Calculated properties

When zinc-blende HgSe (F-43m) is calculated with r2SCAN (remark: doubtful), the E<sub>f</sub> is -0.24 eV per atom. Experimentally, it has a formation enthalpy of -59.5 kJ/mol, or -0.308 eV/atom (298 K). When BiSbSTe2 (C2/m) is calculated with PBE+D3(BJ), the E<sub>f</sub> is -0.27 eV per atom. We ran PBE on ordered Cd<sub>0.75</sub>Hg<sub>0.25</sub>Se<sub>0.75</sub>S<sub>0.25</sub> (Pm, monoclinic) and found that its E<sub>f</sub> is -0.53 eV per atom. We ran r2SCAN+D4 on ordered Sb<sub>2</sub>Se<sub>1.5</sub>Te<sub>1.5</sub> (C2/m, monoclinic) (remark: doubtful: it includes the strain energy of another functional's geometry) and found that its E<sub>f</sub> is -0.18 eV per atom.